compound & case & method & remark & mass-weighted displacement ΔQ between the charge states (-3/-4) [amu^½ Å] & largest displacement of an atom between the charge states (-3/-4) [Å] \\
\hline
monoclinic hafnium oxide & substitutional mercury on the hafnium site, total magnetic moment 1 μB for q = -3 and 0 μB for q = -4, metastable configuration at q = -4 & DD-r2SCAN & one charge is never the lowest (negative U) & 15.96 & 1.11 \\